Simulation summary

## O-covered Rh(111) at a coverage of 16.1 O atoms/nm², starting from the clean surface, 0.75 nm² cell
r²SCAN+rVV10 results
remark: r2SCAN+rVV10's magnetism here may be an artefact; this method missed its lab check on level shifts
WF: 6.70 eV
change in work function from the unmodified surface: 1.46 eV